formula  symmetry  case  functional  remark  result
α-Al2O3  R-3c  Hf on Al's site next to a vacancy of Al, charge +1, spin 3/2, about C1 symmetry, nucleus: O with 3 Al at 1.87 to 1.95 Å, with the most spin  DD-PBE0 on HSE06 geometries  the ground state is unsure  ¹⁷O isotropic hyperfine coupling constant -18.9 MHz; electron–nuclear dipolar coupling constant T for ¹⁷O (A∥ = A$_{iso}$ + 2T) -42.6 MHz; ¹⁷O quadrupole coupling constant -13.9 MHz; Voronoi spin population of the atom 0.835 electrons
hydroxylated monoclinic HfO2(001), with 7.6 bridging OH per nm²  -  one impact of a neutral 25 eV Ar atom, incident along the normal, aimed at a point 0.1 Å from the highest Hf atom, on a line that passes 1.83 Å from O at the top and 1.78 Å from O 0.3 Å below the top, slab at 0 K  PBEsol on r2SCAN geometries  not checked against measurements; one trajectory, not a mean; too near zero to tell its sign  residual energy change ΔE (relaxed slab and departed species at rest minus unperturbed slab and free projectile) 0.05 eV